First-principles data

DFT-PBEsol predicts that Dy1 Fe1 Si1 (P4/nmm) (compare: mixture) (remark: 4f levels left out) has a V0 (PBEsol) of 17.00 Å³/atom and an energy of formation ΔEf (GGA-PBEsol) of -0.698 eV per atom.
DFT-r2SCAN predicts that ullmannite-type PdSbS has a mass per unit volume of 7.10 g/cm^3, a decomposition energy ΔEd (compound minus competing phases) of -45 meV/atom, an E_coh of 3.65 eV per atom and a total DOS at the Fermi energy of 0.35 per eV per atom.
r2SCAN+rVV10 gives MgAl2Te4 (Pc) a shear modulus of elasticity of 17 GPa and a Young's modulus of 43 GPa.
DFT-HSE06 predicts that Cu1 Ga1 Si1 Te4 (I222) has an E_form of -0.19 eV per atom.
r2SCAN+rVV10 predicts that Cs1 Gd1 Lu1 O4 Rb1 (Pmma) has a maximum local magnetic moment of 6.86 Bohr magnetons, a magnetic polarization J of 0.00 T and a ferromagnetic stabilization energy relative to the lowest competing magnetic order of -2 meV per magnetic atom.
DFT-r2SCAN predicts that Ag5 Cl1 (P3̄m1) has a shear modulus of elasticity of 20 GPa and a Young's modulus of 55 GPa.
revTPSS predicts that Cd2 Cu3 Ge1 (P4₁32) has a mass per unit volume of 9.17 g/cm^3 and a total DOS at the Fermi energy of 0.27 per eV per atom.
r2SCAN+U predicts that Ruddlesden-Popper Sr₃Fe₂O₆ has a maximum local magnetic moment of 3.73 Bohr magnetons, a magnetic polarization J of 0.00 T and a ferromagnetic stabilization energy relative to the lowest competing magnetic order of -203 meV per magnetic atom.
DFT-r2SCAN predicts that Hf2 O5 Pb1 (P1̄) has a K0 of 113 GPa.
DFT-r2SCAN predicts that Li2 Mg3 P4 Sn1 (I4̄2m) has a decomposition energy ΔEd (compound minus competing phases) of 24 meV/atom.
r2SCAN+rVV10 gives the (201) facet of Ni₃B (trinickel boride) (Pnma) (NSP calculation) an electron work function of 5.12 eV.
DFT-HSE06 gives CdZnZr2N4 (P3m1) a V/N of 13.0 Å³/atom.
DFT-r2SCAN gives Al1 Fe1 W9 (Cmmm) a computed band gap of 0.00 eV.
DFT-r2SCAN predicts that Cu1 Rh3 (I4/mmm) has a net magnetization of 0.00 μ_B/atom.
DFT-r2SCAN predicts that the Ga1 In2 N3 (100) surface (Cmc2₁) has a surface energy of 1.63 J m⁻².
r2SCAN+rVV10 gives ZrW2O8 (P-1) an E_form of -2.64 eV per atom.
r2SCAN+rVV10 gives Mg6 Sb2 Te3 (Imm2) a K0 of 38 GPa.
DFT-r2SCAN predicts that Hf1 Si1 Zn1 (Pnma) has a shear modulus of elasticity of 83 GPa and a Young's modulus of 207 GPa.
derived from HSE06, and from the study of a defect (r2SCAN, against HSE06's band edges, with one trapped carrier's self-interaction removed) gives Be on Al's site in Al6TeO12 (R-3) a ΔE between dopant acceptor level EA and nearest band edge of 1.98 eV.
DFT-r2SCAN predicts that Cu1 P1 S1 (Pnma) has an E_form of -0.30 eV per atom.
DFT-r2SCAN gives the B5 Ba10 Cu1 N12 (001) surface (I4̄2m) an E_vac − E_VBM of 1.00 eV.
DFT-r2SCAN gives B1 Be2 F1 O4 Sr1 (P31c) a V/N of 8.8 Å³/atom.
DFT-r2SCAN gives an isolated Cu solute atom in C3 Ti1 Zr2 (C2/m) a Cu solution energy E_sol of 1.78 eV, an enthalpy of solution of Cu at saturation of 1.78 eV, a change in crystal volume on incorporating a single copper impurity of 9.9 Å3 and an excess of the dissolution enthalpy at saturation over its element-referenced value of 0.00 eV.
r2SCAN+U gives LaCeAl2O6 (R32) (remark: the magnetic order is undecided) a maximum local magnetic moment of 0.95 Bohr magnetons, a magnetic polarization J of 0.11 T and a ferromagnetic stabilization energy relative to the lowest competing magnetic order of 0.0 meV per magnetic atom.